DFT results

## AuCu₇Sn₈ (space group P-3m1)
DFT-r2SCAN results
density of states within about 0.4 eV of the Fermi energy: 0.313 states/eV per atom

## ReO3-type tungsten(VI) oxide, point defect Cd_{W}, sublattice concentration 1/8
r²SCAN+rVV10 results
remark: doubtful
calculated widest DOS gap near the Fermi level E_F: 0.343 eV
measured: WO3 (P21/c): band gap 2.8 eV (n-type)

## Y₆SbTe₃S₂ (space group C2/m)
HSEsol results
density of states within about 0.4 eV of the Fermi energy: 0.346 states/eV per atom

## (101)-oriented Mg₃Rh₂Cu surface (space group P4/mmm), 11.9 Å thin film
optB88-vdW results
workfunction: 3.35 eV

## RbAu₂AsS₄ (space group I222)
PBEsol+D3 results
orientationally averaged effective hole mass (harmonic average): 0.835 mₑ

## (100)-oriented Hf₂Zn surface (space group I4/mmm), 9.6 Å thin film
DFT-HSE06 results
density of states within about 0.2 eV of the Fermi energy: 0.520 states/eV per atom

## Sn3Ge5 (space group Pmm2), neutral Ge vacancy (site 1 of 3), 32-atom cell, Sn-rich
PET-MAD-S 1.6 (machine-learned potential) results
energy of formation: 2.00 eV

## Pt2CuZn (space group R-3m), neutral Cu vacancy, 36-atom cell
WC results
density of states within about 0.4 eV of the Fermi energy: 0.476 states/eV per atom

## ScGeSe (space group P4/nmm)
DFT-r2SCAN results
V/N: 19.6 Å^3/atom

## BN (space group F-43m), P substituting for N, 1 in 27
optB88-vdW results
remark: doubtful: it includes the strain energy of another functional's geometry
substitution energy E_sub: 7.29 eV

## NaInSi2O6 (space group C2/c), (001) surface, 7.7 Å film
HISS results
calculated direct gap E_g,dir: 3.742 eV

## L12 Ni₃Ge, point defect Mn_{Ge}, sublattice concentration 1/8
BEEF-vdW results
remark: doubtful: it includes the strain energy of another functional's geometry
substitution energy E_sub: 0.85 eV